With r²SCAN+rVV10, we obtain for a surface Ta atom (bonded to 5 N, and to Se of the adsorbate; 0.6 Å below the adsorbate-free surface's top heavy atom) beside reacted H2Se (split into HSe (on Ta) and H (on N)) on structurally distorted (100)-oriented cubic TaN with a bare surface (adsorption density 0.65 nm⁻²) (remark: the thin slab distorts; the surface is metastable, as it has a lower form; other products may be lower) a distance from Ta to its nearest bonded N neighbour of 2.23 Å, a Ta-N bond length (max) of 2.28 Å and a Ta(surface)-Se(adsorbate) bond distance of 2.73 Å. With r²SCAN+rVV10, we obtain for a Ta atom (in C6H18N3Ta; bonded to 3 N, and to 3 O of the surface) of the adsorbed product of the step O-H* + O-Ta(NMe2)4* → (O)2Ta(NMe2)3* + HNMe2 (earlier: Ta(NMe2)5 binds at O-H and loses NMe2 as HNMe2) on hydroxylated hexagonal La2O3(0001), with 10.0 OH per nm² (coverage 0.83 per nm²) (remark: one of several forms of this termination; the surface is metastable, as it has a lower form; the product may have lower forms) a distance from Ta to its nearest bonded N neighbour of 2.04 Å, a Ta-N bond length (max) of 2.22 Å, a d$_{min}$(Ta_ads–O_surf) of 1.90 Å, a longest Ta–O bond length to the surface of 2.18 Å and a height relative to the topmost heavy atom of the surface before adsorption of 1.1 Å.